Calculated properties

Formula & Space group & Method & Formation energy [eV atom⁻¹] \\
\hline
Cd4 Hg1 Se4 Te2 Zn1 & No. 5 & r2SCAN+rVV10 & -0.59 \\
magnesium beryllium indium sulfide (Mg7Be8InS16) & No. 3 & r2SCANh & -1.32 \\
magnesium hafnium boride (MgHf2B3) & No. 164 & DFT (r2SCAN) & -0.79 \\
copper zinc sulfide (Cu4ZnS3) & No. 119 & DFT (r2SCAN) & -0.31 \\